With harmonic transition-state theory on rev-vdW-DF2, we obtain for CH$_{2}$NC* → CH$_{2}$* + CN* on Co/Si-terminated CoSi(100) (remark: this method missed its lab check on barriers) a log10(k$_{f}$/s⁻¹) at 200 °C of 3.1, a log10(k$_{f}$/s⁻¹) at 300 °C of 4.9, a log10(k$_{f}$/s⁻¹) at 400 °C of 6.2 and a log10 of the reverse reaction rate per site in s⁻¹ at unit coverages and 300 °C of 4.5.
With DFT-r2SCAN, we obtain for an O atom (bonded to 3 In and 1 Zn; to 4 In and 1 Zn without the defect; 3.32 Å from the defect) at an O vacancy (charge 0; the missing O was bonded to 4 In; nearest metals In at 1.8 Å, In at 2.0 Å, In at 2.8 Å, In at 2.8 Å and In at 3.7 Å) in amorphous In-Zn oxide (In:Zn = 5:1) (remark: not checked against measurements; a learned potential made the glass; the structure isn't a minimum in HSE06; it may ionize in a larger cell; includes a lasting rearrangement of the glass; with the core hole its sign may differ) an initial-state chemical shift of the O 1s binding energy from its mean in the defect-free film of -0.44 eV and an initial-state O 1s core-level binding energy shift relative to the same atom in the defect-free structure of -0.27 eV.
With DFT-r2SCAN, we obtain for Li$_{2}$BaSi [Pmmn, No. 59] (r²SCAN geometry, a < c < b setting) (remark: its Fermi surface is small, so slight doping could change this greatly) a Sharvin conductance per unit area through the (001) plane of 0.0266 ×10¹⁵ S/m², a Sharvin conductance per unit area through the (100) plane of 0.0440 ×10¹⁵ S/m², a Sharvin conductance per unit area through the (010) plane of 0.0254 ×10¹⁵ S/m², a Sharvin conductance per unit area through the (110) plane of 0.0399 ×10¹⁵ S/m², a Sharvin conductance per unit area through the (101) plane of 0.0405 ×10¹⁵ S/m² and a Sharvin conductance per unit area through the (011) plane of 0.0309 ×10¹⁵ S/m².
With r2SCAN+rVV10, we obtain for the band of the Si-H stretch of SiH bonded to three Si (3 modes per cell) at the reacting site before the step SiHCl3(g) → SiHCl2* + Cl* (at two bonded surface atoms (bare Si and bare Si)) on otherwise H-covered Si(110) (1.3 nm² cell) a harmonic frequency ω of the band's lowest-frequency mode of 2134 cm^-1 and a max. harmonic freq. in the band of 2157 cm^-1.
With r2SCAN with semicore states, we obtain for a Zn atom (bonded to 4 O at 1.85 to 2.08 Å) in melt-quenched amorphous InGaZnO$_{4}$ (quench rate 3 K/ps) (pristine, quenched model 7) (remark: such values missed their lab check; a learned potential made the glass) a C_Q(⁶⁷Zn) of -31.8 MHz.
With rev-vdW-DF2, we obtain for atomic N adsorbed on TiN(111), with a full layer of O in the places of the next N (1.08 adsorbates per nm²) (remark: not checked against measurements; an idealized termination; a bond of the surface opens) an adsorbate binding energy E$_{b}$ (more negative = stronger binding) of -2.35 eV and an adsorption energy relative to ½ N$_{2}$ of 2.81 eV.
With DFT-r2SCAN, we obtain for As on the Si site at the (110) twin boundary in MnP-type NiSi (on a Si site at a distance of 3.3 Å from the grain boundary plane, 1 solute atom per 0.68 nm² of boundary) (remark: not checked against measurements) a segregation energy E$_{seg}$ (zero: solute substituting in bulk NiSi, negative: bound) of 0.07 eV.
With PBEsol on r2SCAN+rVV10 geometries, we obtain for BaCeO$_{3}$ in its perovskite form (space group Pnma, zero stress, pseudocubic axes with a ≤ b ≤ c) (remark: not checked against measurements) an average Born effective charge of O along the a axis of -2.73 e, a mean oxygen dynamical effective charge along the b axis of -2.77 e and a Born effective charge along c averaged over all O ions of -2.77 e.
Calculations on Ta_3 cluster on the clean GaN(10$\bar{1}$0) surface (without surface reaction) with rev-vdW-DF2 (remark: the same calculation in r2SCAN+rVV10 missed its lab check; rests on an intact structure that is metastable against reacting with the surface; the flat form isn't level) yield an energy of the heaped or upright form less the flat-lying form of 1.92 eV.
With optB88-vdW//r2SCAN+rVV10, we obtain for the reaction Ru(acac)2(CO)2 → Ru(acac)(CO)2* + acac* (with further changes of bonds; Ru(acac)2(CO)2 = bis(acetylacetonato)dicarbonylruthenium) on bare C54-TiSi2(001) (1.57 nm² cell) (remark: not checked against measurements; other bonds change too; the slab has a lower form) a reaction energy with the products still adsorbed, referenced to the separated reactants of -4.26 eV.
Calculations on the reaction H2O* → OH* + H* on Al/Ni-terminated NiAl(110) precovered with 10.7 O per nm² (0.94 nm² cell) with harmonic transition-state theory on rev-vdW-DF2 (remark: this method missed its lab check on clean surfaces' barriers; the barrier may be too high, as the path starts above the reactants' lowest state; the surface itself rearranges; any barrier to entering the layer is left out) yield a log10 of the reactive sticking coefficient at 300 °C, neglecting site blocking by the layer of -1.4.
Calculations on gaseous GeClI2⁺ (cation of: chlorodiiodogermyl radical) with ωB97M-V//ωB97X-D3(BJ) yield a 2S+1 (ground state) of 1.